Simulation summary

PET-OMat-S (machine-learned potential) predicts that the HfWO4 (100) surface in P4/nmm, tetragonal (5.3 Å film) (remark: doubtful: the cells may differ in a second way, such as a distortion that only some of them made, so their differences needn't come from the stated change) has a surface energy of 1.7 J m⁻². DFT-HSE06 gives the 1T-PdSe2 (11-20) surface (9.4 Å film) (remark: doubtful: it includes the strain energy of another functional's geometry) a surface energy of 0.5 J m⁻². PET-OMat-S (machine-learned potential) predicts that the La3Bi2Se (10-10) surface in P-3m1, trigonal (7.8 Å film) has a surface energy of 1.0 J m⁻². DFT-HSE06 predicts that the Na2CN2 (100) surface in C2/m, monoclinic (9.5 Å film) has a surface energy of 0.6 J m⁻². rev-vdW-DF2 predicts that the Mg2YAg (110) surface in F-43m, cubic (12.4 Å film) (remark: doubtful: it includes the strain energy of another functional's geometry) has a surface energy of 1.0 J m⁻². optB88-vdW predicts that the (110) surface of Mg3BN3 in P4/mmm (8.7 Å film) (remark: doubtful: it includes the strain energy of another functional's geometry) has a surface energy of 0.9 J m⁻². PET-MAD-S 1.6 (machine-learned potential) gives the YScCu2Ga2 (11-20) surface in P-3m1, trigonal (4.2 Å film) a surface energy of 1.6 J m⁻². HSE12 gives the Ti2Pt3 (001) surface in Cmcm, orthorhombic (9.2 Å film) (remark: doubtful: it includes the strain energy of another functional's geometry) a surface energy of 1.8 J m⁻². SOGGA predicts that the BaNi3Ga2 (100) surface in P-1, triclinic (8.2 Å film) (remark: doubtful: it includes the strain energy of another functional's geometry) has a surface energy of 1.3 J m⁻². vdW-DF2 predicts that the (001) surface of VCr2Pt8 in Immm (11.5 Å film) (remark: doubtful: it includes the strain energy of another functional's geometry) has a surface energy of 1.3 J m⁻². DFT-PBEsol predicts that the In2Ga2AsSb3 (11-20) surface in P3m1, trigonal (11.0 Å film) has a surface energy of 0.3 J m⁻². HSEsol predicts that the MgScNi (001) surface in Cmcm, orthorhombic (5.7 Å film) (remark: doubtful: it includes the strain energy of another functional's geometry) has a surface energy of 1.4 J m⁻². SOGGA predicts that the Sc5Co2 (001) surface in C2/c, monoclinic (15.8 Å film) (remark: doubtful: it includes the strain energy of another functional's geometry) has a surface energy of 1.6 J m⁻². PET-OMat-S (machine-learned potential) gives the RbAgS3 (001) surface in C2/c, monoclinic (10.5 Å film) a surface energy of 0.1 J m⁻². r2SCAN+SOC gives the WAs2 (010) surface in C2/m, monoclinic (9.9 Å film) (remark: doubtful: it includes the strain energy of another functional's geometry) a surface energy of 1.4 J m⁻². DFT (LDA) gives the Sc2ZrIn (100) surface in I4/mmm, tetragonal (8.8 Å film) (remark: doubtful: it includes the strain energy of another functional's geometry) a surface energy of 1.6 J m⁻². DFT-r2SCAN predicts that the Y2ZnAl (110) surface in Fm-3m, cubic (5.0 Å film) has a surface energy of 1.2 J m⁻². DFT-PBEsol predicts that the LaAuZn2 (001) surface in Cmcm, orthorhombic (13.5 Å film) has a surface energy of 1.2 J m⁻². DFT-PBEsol gives the LaPd2Au (001) surface in Pmma, orthorhombic (20.5 Å film) a surface energy of 1.1 J m⁻². PET-OMat-S (machine-learned potential) predicts that the Ru3CuAl2 (10-10) surface in P-3m1, trigonal (7.3 Å film) has a surface energy of 2.0 J m⁻². DFT-PBEsol predicts that the (001) surface of CoSeS in P213 (11.1 Å film) has a surface energy of 0.6 J m⁻². DFT-r2SCAN gives the Cr5Al (101) surface in P4/mmm, tetragonal (8.2 Å film) (remark: doubtful) a surface energy of 2.4 J m⁻². DFT-HSE06 gives the Rb2CdF4 (001) surface in I4/mmm, tetragonal (6.9 Å film) a surface energy of 0.2 J m⁻². PET-OMat-S (machine-learned potential) predicts that the CsYbS2 (11-20) surface in R-3m, rhombohedral (4.0 Å film) has a surface energy of 0.3 J m⁻². vdW-DF2 gives the Zr2Mo3Ge4 (010) surface in P21/c, monoclinic (10.2 Å film) (remark: doubtful: it includes the strain energy of another functional's geometry) a surface energy of 1.2 J m⁻². DFT-HSE06 predicts that the Sc4Rh5In (101) surface in P4/mmm, tetragonal (12.6 Å film) (remark: doubtful: it includes the strain energy of another functional's geometry) has a surface energy of 2.2 J m⁻². WC predicts that the WPt5 (100) surface in Cmmm, orthorhombic (7.8 Å film) (remark: doubtful: it includes the strain energy of another functional's geometry) has a surface energy of 2.6 J m⁻². DFT-r2SCAN gives the Sc2O (110) surface in I41/amd, tetragonal (10.8 Å film) a surface energy of 1.8 J m⁻². r2SCAN+rVV10 gives the Ti5NbCo6 (001) surface in Immm, orthorhombic (11.7 Å film) (remark: doubtful: it includes the strain energy of another functional's geometry) a surface energy of 2.7 J m⁻². vdW-DF3-opt2 predicts that the (101) surface of Nb5Al3 in I4/mcm (11.3 Å film) (remark: doubtful: it includes the strain energy of another functional's geometry) has a surface energy of 2.3 J m⁻². MACE-MPA-0 (machine-learned potential) predicts that the Co5Pt2 (001) surface in C2/m, monoclinic (11.4 Å film) has a surface energy of 2.2 J m⁻². DFT-PBEsol gives the (110) surface of PdAgZn2 in Fm-3m (10.8 Å film) a surface energy of 1.2 J m⁻².